At the SCAN level, Ga$_{4}$Sb$_{3}$P [P$\bar{4}$3m] (remark: doubtful: so small a gap may close between the k-points) shows a calculated band gap E$_{g}$ of 0.05 eV.
At the DFT-LDA level, Zn$_{2}$STe [P$\bar{4}$m2] (+1.5% isotropic strain within the (001) plane) shows a calculated band gap E$_{g}$ of 0.88 eV. Measurements on unstrained ZnS0.5Te0.5 (alloy) find a band gap of 2.36 eV.
According to DFT (PBEsol), CrB-type CaSi has a calculated band gap E$_{g}$ of 0.00 eV.
At the PBE+D3 level, α-quartz SiO2 [P3121] (+1.2% biaxial strain in the (0001) plane) shows a calculated band gap E$_{g}$ of 5.78 eV. When unstrained SiO2 (quartz, P3121) is measured, the band gap is 9.0 eV (approximate).